Computed values

formula & space group & theory & calculated energy gap [eV] \\
\hline
GeLi$_3$ & R$\bar{3}$m, No. 166 & r²SCAN & 0.00 \\